First-principles data

VCuRb2O4 [No. 14] by r2SCAN → theoretical band gap 2.26 eV
Hf2SiO6 [No. 15] by r2SCAN → density 8.55 g/cm³, energy above competing phases 83 meV/atom, cohesive energy 7.31 eV/atom